DFT results

formula	space group	case	theory	remark	result
cubic silver (Ag)	Fm-3m, #225	substitutional Zn on the Ag site at the 1/2⟨110⟩ edge dislocation, dislocation with b = 1/2⟨110⟩ lying along ⟨112⟩ in the (111) slip plane, defect–image distance 9.9 Å along the line	DFT (PBEsol)	-	bulk value of the shortest Zn bond length 2.84 angstrom; Lowdin charge of Zn, bulk 0.74 e
GaAs	F-43m	Zn on Ga's site at the Ga core of the Lomer edge dislocation, Burgers vector 1/2⟨110⟩, line along ⟨110⟩, glide plane (001), core structure: 5/7 ring, one defect per 16.0 Å of line	DFT (r2SCAN)	the crystal between the cell's cores is strongly sheared	nearest-neighbor distance of Zn at the dislocation core, charge state -1 2.41 angstrom; Löwdin charge on Zn at the dislocation core in charge state -1 1.25 e; distance from the dislocation core center to the most stable site, q = -1 9.1 angstrom; excess Voronoi volume of its most stable site in the clean dislocation core, for charge state -1 1.5 %